Computed values

| Compound | Space group | System | Method | Result | expt. |
|---|---|---|---|---|---|
| Pt3Ni3GeSi5 | Pm | - | DFT (PBEsol) | lattice constant a 4.890 Å; lattice constant b 3.340 Å; lattice constant c 9.662 Å; density 10.25 g/cm³; mean distance to the nearest neighbour 2.401 Å; β of the conventional cell 90.17 ° | - |
| BaZr<sub>3</sub>O<sub>6</sub> | R32 | 5 GPa | DFT (PBEsol) | lattice constant a 5.932 Å; lattice constant c 12.98 Å; density 6.385 g/cm³; mean distance to the nearest neighbour 2.106 Å; shortest distance from O to its first shell of neighbours 2.028 Å; longest distance from O to its first shell of neighbours 2.251 Å | - |
| ReSSe | P-3m1 | -2% biaxial strain in the (0001) plane | PBE+D3(BJ) | lattice constant a 3.093 Å; lattice constant c 12.77 Å; density 9.333 g/cm³; mean distance to the nearest neighbour 2.436 Å; shortest distance from Se to its first shell of neighbours 2.593 Å; longest distance from Se to its first shell of neighbours 2.593 Å | - |
| Zn<sub>5</sub>S<sub>2</sub>Se<sub>2</sub>Te | R3m | +0.8% biaxial strain parallel to (0001) | DFT (PBEsol) | lattice constant a 4.001 Å; lattice constant c 48.52 Å; density 5.012 g/cm³; mean distance to the nearest neighbour 2.400 Å; shortest distance from Se to its first shell of neighbours 2.422 Å; longest distance from Se to its first shell of neighbours 2.449 Å | - |
| Tl<sub>2</sub>Pb<sub>2</sub>CuO<sub>6</sub> | I4/mmm | 2.5 GPa | DFT (PBE) | lattice constant a 3.800 Å; lattice constant c 23.01 Å; density 9.825 g/cm³; mean distance to the nearest neighbour 2.107 Å; shortest distance from O to its first shell of neighbours 1.900 Å; longest distance from O to its first shell of neighbours 2.076 Å | - |
| Sr<sub>3</sub>HfSn<sub>2</sub>O<sub>9</sub> | P4/mmm | - | DFT (PBEsol) | lattice constant a 4.082 Å; lattice constant c 12.18 Å; density 6.731 g/cm³; mean distance to the nearest neighbour 2.201 Å | - |
| CdZnSSe | P3m1 | 4 GPa | DFT (r2SCAN) | lattice constant a 3.954 Å; lattice constant c 6.690 Å; density 5.294 g/cm³; mean distance to the nearest neighbour 2.408 Å | - |
| YSc2GaN4 | I4/mmm | - | DFT (PBEsol) | lattice constant a 4.600 Å; lattice constant c 8.827 Å; density 5.416 g/cm³; mean distance to the nearest neighbour 2.174 Å; shortest distance from Sc to its first shell of neighbours 2.207 Å; longest distance from Sc to its first shell of neighbours 2.303 Å | - |
| Si5C3Ge2 | R3m | -0.5% biaxial strain in the (0001) plane | DFT (PBEsol) | lattice constant a 3.226 Å; lattice constant c 44.64 Å; density 3.984 g/cm³; mean distance to the nearest neighbour 1.989 Å; shortest distance from Ge to its first shell of neighbours 2.306 Å; longest distance from Ge to its first shell of neighbours 2.403 Å | - |
| C2 Ga1 V1 | P3m1 | (0001)-plane biaxial strain: +3.6% | DFT (PBEsol) | lattice constant a 3.516 Å; lattice constant c 9.039 Å; density 4.966 g/cm³; mean distance to the nearest neighbour 1.983 Å | - |
| NaCl-type ErSb | - | - | DFT (PBE) | lattice constant a 6.244 Å; density 7.884 g/cm³; mean distance to the nearest neighbour 3.122 Å | a = 6.11 Å (NaCl type) |
| AgAuMn<sub>2</sub>F<sub>6</sub> | P-1 | - | PBE+U | lattice constant a 5.898 Å; lattice constant b 5.989 Å; lattice constant c 8.277 Å | - |
| Hf2V2CN3 | C2/m | - | DFT (r2SCAN) | lattice constant a 10.29 Å; lattice constant b 3.094 Å; lattice constant c 5.307 Å; density 10.21 g/cm³; mean distance to the nearest neighbour 2.077 Å; β of the conventional cell 99.18 ° | - |
| B2 CoAl | Pm-3m | - | DFT (PBEsol) | lattice constant a 2.823 Å; density 6.342 g/cm³; mean distance to the nearest neighbour 2.445 Å | a = 2.862 Å (CsCl type), density 6.04 g/cm³ |
| β-Ge<sub>3</sub>N<sub>4</sub> | P6<sub>3</sub>/m | +3% strain applied along the [0001] axis | DFT (PBEsol) | lattice constant a 8.040 Å; lattice constant c 3.191 Å; density 5.092 g/cm³; mean distance to the nearest neighbour 1.850 Å; shortest distance from Ge to its first shell of neighbours 1.843 Å; longest distance from Ge to its first shell of neighbours 1.871 Å | unstrained Ge3N4 (rhombohedral, R-3): density 5.25 g/cm³ (pycnometry); unstrained Ge3N4 (β, P63/m): a = 8.038, c = 3.074 Å |
| CrCS | Pmn2<sub>1</sub> | - | DFT (PBEsol) | lattice constant a 2.889 Å; lattice constant b 5.221 Å; lattice constant c 4.273 Å; density 4.950 g/cm³; mean distance to the nearest neighbour 1.799 Å; shortest distance from S to its first shell of neighbours 1.715 Å | - |